DFT results

1. AuBiCuSn (Pmm2, no. 25): DFT (PBEsol) (remark: doubtful: it includes the strain energy of another functional's geometry) ΔH_f -0.03 eV atom⁻¹